We ran HSE06 on a V_Al-H_i pair in θ-Al2O3 (C2/m) (charge 0, spin 1, on the Al site with 4 O at a mean 1.77 Å, about C1 symmetry, nucleus: H with 1 O at 0.97 Å, part of the defect, 6.21 Å from the atom with the most spin) and found that its principal ¹H hyperfine value (smallest in size) is -1.46 MHz, its principal ¹H hyperfine value (middle in size) is -2.08 MHz and its principal ¹H hyperfine value (largest in size) is 3.36 MHz.